Simulation summary

* loss of one H atom from adsorbed CH3 to the surface, forming CH2* and H*, on Si-terminated Mo3Si(110): r2SCAN+rVV10//rev-vdW-DF2 (remark: not checked against measurements) reaction energy for separately adsorbed reactants and products 0.65 eV
* surface reaction SiHI(ads) → SiH(ads) + I(ads) on C49-TiSi2(021) with Si termination (lattice parameters a < c < b): rev-vdW-DF2 (remark: not checked against measurements) reaction energy for separately adsorbed reactants and products -0.79 eV
* cyclo[C(C)CHCHCHCH]* → cyclo[C(C)CCHCHCH]* + H* on Ir(211): optB88-vdW//rev-vdW-DF2 (remark: not checked against measurements) reaction energy for separately adsorbed reactants and products 0.00 eV
* the reaction CH3CCH3* → CH3CCH2* + H* on W(110): rev-vdW-DF2 (remark: not checked against measurements) reaction energy for separately adsorbed reactants and products -1.18 eV
* Al(CH3)2(a) → Al(CH3)(a) + CH3(a) on the molybdenum (321) surface: rev-vdW-DF2 (remark: this method puts whole depositions too far uphill) reaction energy for separately adsorbed reactants and products -0.67 eV
* Ti(HI)(NH)I2(a) → Ti(NH)I2(a) + HI(a), TiN(100), N/Ti termination: r2SCAN+rVV10//rev-vdW-DF2 (remark: this method puts whole depositions too far uphill) reaction energy for separately adsorbed reactants and products 0.07 eV
* a-SiN:H ([H] = 20 at.%, cell composition Si44N62H26), reaction Si-N + CH3OH → Si-OCH3 + H-N of one molecule with one Si-N bond, mean over 3 typical bonds: r2SCAN on r2SCAN+rVV10 geometries (remark: the same calculation in r2SCAN+rVV10 missed its lab check on reaction energies; the glass is a bond-switching model; many such bonds gave no path; at some sites the attacked bond doesn't fully break; at some sites it includes a lasting rearrangement of the glass) reaction energy ΔE referenced to the isolated molecule and the bare glass, negative if favorable 2.55 eV
* amorphous SiO2 with 4.1×10¹⁴ OH/cm², reaction [C5H9O2]* + Hf(NMe2)4 → NMe2* + [C5H9O2]Hf(NMe2)3 (Hf(NMe2)4 = tetrakis(dimethylamido)hafnium) at a full inhibitor layer of pivalic acid (bound by tBuCOOH + OH* → C5H9O2* + H2O; 2.8 per nm²), less one molecule per cell,, 1.45 nm² cell: rev-vdW-DF2//r2SCAN+rVV10 (remark: not checked against measurements; one patch of a glass that a learned potential made; the separated products may be too high; the slab has a lower form) reaction energy to the fully separated products, referenced to the separated reactants -0.63 eV
* otherwise clean Si(001)-2×1, reaction SiH2* → SiH* + H* (decomposition of an adsorbed fragment; the group's H moves to a surface Si atom that is two bonds from its site) bridging the two atoms of one dimer (Ge and Ge), 2.36 nm² cell: HSE06-D3(BJ)//r2SCAN+rVV10 (remark: not checked against measurements; the path was followed in a higher electronic state) reaction energy, E(products) − E(reactants) 0.04 eV
* reaction AlCpI* → AlI* + (Cp)* on Al/Sc-terminated Al3Sc(111): rev-vdW-DF2 (remark: this method puts whole depositions too far uphill) reaction energy for separately adsorbed reactants and products -0.53 eV
* Ag(111) with 3.5 F/nm² on the terrace, etch step *AgF + *F → AgF2(g) (the Ag is an adatom, and takes F from the terrace), 1.15 nm² cell: r2SCAN+rVV10 (remark: not checked against measurements) surface reaction energy before product desorption -0.11 eV, ΔE_rxn with the product adsorbed in its lowest-energy form found -0.26 eV
* elementary step SiH2Br* → SiHBr* + H* on the Si-terminated (210) surface of TiSi (cell with b < c < a): rev-vdW-DF2 (remark: not checked against measurements) reaction energy for separately adsorbed reactants and products 0.06 eV
* decomposition of surface-bound Ru(CH3C(O)CHC(CH2)O) to adsorbed Ru and adsorbed CH3C(O)CHC(CH2)O on ruthenium (0001): optB88-vdW//rev-vdW-DF2 (remark: this method puts whole depositions too far uphill) reaction energy for separately adsorbed reactants and products 0.04 eV
* CH2NH2(ads) → CHNH2(ads) + H(ads) on Al-terminated θ-phase CuAl2(001): optB88-vdW//rev-vdW-DF2 (remark: not checked against measurements) reaction energy for separately adsorbed reactants and products -0.11 eV
* reaction H2* + Br* → HBr* + H* on Mo/N-terminated β-Mo2N(001): rev-vdW-DF2 (remark: not checked against measurements) reaction energy for separately adsorbed reactants and products 1.84 eV
* amorphous Al2O3 with 7.2×10¹⁴ OH/cm², reaction [C2H5O]* + HfCl4 → Cl* + [C2H5O]HfCl3 at a full inhibitor layer of ethanol (bound by EtOH + OH* → C2H5O* + H2O; 5.4 per nm²), less one molecule per cell,, 1.11 nm² cell: ωB97M-V//r2SCAN+rVV10 (remark: not checked against measurements; one patch of a glass that a learned potential made; the slab has a lower form) reaction energy to the fully separated products, referenced to the separated reactants 0.19 eV
* the reaction Al(C2H5)(Cp)* → Al(C2H5)* + (Cp)* on Al/Co-terminated CoAl(110): optB88-vdW//rev-vdW-DF2 (remark: this method puts whole depositions too far uphill) reaction energy for separately adsorbed reactants and products 0.15 eV
* surface step Al(CH3)3I* + TiI3* → Al(CH3)2I* + Ti(CH3)I3* on the aluminum-terminated (110) face of Al3Ti: optB88-vdW//rev-vdW-DF2 (remark: this method puts whole depositions too far uphill; an adsorbate has partly split) reaction energy for separately adsorbed reactants and products -0.36 eV
* clean Cu(111), reaction MoOF4 → MoOF3* + F*, 0.88 nm² cell: optB88-vdW//r2SCAN+rVV10 (remark: not checked against measurements) ΔE_rxn (separated reactants → adsorbed products, surface annealed) -0.10 eV
* amorphous HfO2 with 6.7×10¹⁴ OH/cm², reaction O-H* + Hf(NMe2)4 → O-Hf(NMe2)3* + HNMe2 (Hf(NMe2)4 = tetrakis(dimethylamido)hafnium) at a full inhibitor layer of methoxytrimethylsilane (bound by SiMe3(OMe) + H* → SiC3H9* + CH4O; 2.5 per nm²), 1.19 nm² cell: r2SCAN+rVV10 (remark: not checked against measurements; a surface atom is drawn up, over an unknown barrier; one patch of a glass that a learned potential made) reaction energy from the separated reactants to the adsorbed products -0.47 eV, reaction energy to the fully separated products, referenced to the separated reactants -0.03 eV
* otherwise H-terminated Si(001)-(2×1), reaction CH3* + H* → CH4(g) (recombinative desorption) at the two atoms of one dimer (Si-CH3 and Si-H), 2.36 nm² cell: HSE06-D3(BJ)//r2SCAN+rVV10 with a ωB97M-V cluster correction (remark: not checked against measurements) ΔE to the non-interacting products (reaction energy) 2.08 eV, ΔE_rxn (adsorbed products, before desorption) 1.88 eV, E_des (product) 0.20 eV
* step in which adsorbed CH3C(O)CHC(CH2)O and adsorbed O react to give adsorbed CH2C(O)CHC(CH2)O and adsorbed OH on Co(0001): r2SCAN+rVV10//rev-vdW-DF2 (remark: not checked against measurements) reaction energy for separately adsorbed reactants and products -0.16 eV
* CH3NCC(CH2)O(ads) → CH3NC(ads) + CH2CO(ads) on δ-Ni2Si(100) with Ni termination, axes b < a < c: r2SCAN+rVV10//rev-vdW-DF2 (remark: not checked against measurements) reaction energy for separately adsorbed reactants and products 0.13 eV
* step in which adsorbed CHCHC and adsorbed O react to give adsorbed CCHC and adsorbed OH on Rh(111): RPBE//rev-vdW-DF2 (remark: not checked against measurements) reaction energy for separately adsorbed reactants and products 0.58 eV
* α-AlF3(01-12) at its sixfold-coordinated site, ligand transfer F* + SiCl4 → Cl* + SiFCl3, which hands Cl to a top Al atom (originally bonded to 6 F; already with 1 Cl in place of as many F), 1.92 nm² cell: ωB97M-V//r2SCAN+rVV10 (remark: not checked against measurements; the product has a lower form) energy of the separated products relative to the separated reactants 1.60 eV, reaction energy of the product desorption step 1.27 eV
* SiHCH2CHCH2* decomposition to CH2CHCH2* + SiH* on an Si-terminated IrSi(011) slab with axes labelled so that b < a < c: RPBE//rev-vdW-DF2 (remark: not checked against measurements) reaction energy for separately adsorbed reactants and products -0.12 eV
* loss of one Cl atom from adsorbed SiCl3 to the surface, forming SiCl2* and Cl*, on Si-terminated NiSi2(111): RPBE//rev-vdW-DF2 (remark: not checked against measurements) reaction energy for separately adsorbed reactants and products 0.03 eV
* reaction Mo(N(CH3)2)2* → Mo(N(CH3)2)* + N(CH3)2* on Si-terminated hexagonal MoSi2(10-11): rev-vdW-DF2 (remark: this method puts whole depositions too far uphill) reaction energy for separately adsorbed reactants and products -0.24 eV
* organosilicate glass (SiCOH) with two methyl groups to three Si (modelled as Si27C18O45H54), reaction Si-CH3 + HCl → Si-Cl + CH4 of one molecule with one Si-CH3 bond, at one 1.83 Å bond picked for a low transition state, with the attacked Si bonded to 3 O and 1 C, and the leaving C to 3 H and 1 Si at angles of 111°, 111° and 111° to the bond: PBE0-D3(BJ) on r2SCAN+rVV10 geometries (remark: the same calculation in r2SCAN+rVV10 missed its lab check on reaction energies; the glass is a bond-switching model) overall reaction energy from the separated molecule and glass to the reacted glass and gaseous by-product (negative if exothermic) -0.89 eV
* otherwise adsorbate-free Ge(001)-2×1 at −3.0% in-plane strain, reaction BH2* → BH* + H* (decomposition of an adsorbed fragment; the group's H moves to a surface Ge atom that is two bonds from its site, and its B atom bonds to a surface Ge atom that is bonded to its site) at the two atoms of one dimer (Ge-BH2 and Ge-H), 2.41 nm² cell: rev-vdW-DF2//r2SCAN+rVV10 (remark: not checked against measurements; the surface rearranged as it relaxed) reaction energy, E(products) − E(reactants) 0.64 eV
* CH2NH(a) → CH2(a) + NH(a), HfN(100), Hf/N termination: rev-vdW-DF2 (remark: not checked against measurements; the program warned about an electronic state) reaction energy for separately adsorbed reactants and products 0.54 eV
* CH3N(C)CH2CN(CH3)CH3(ads) → CH3N(C)CH2CN(CH2)CH3(ads) + H(ads) on the Ni(111) surface: optB88-vdW//rev-vdW-DF2 (remark: not checked against measurements) reaction energy for separately adsorbed reactants and products -0.01 eV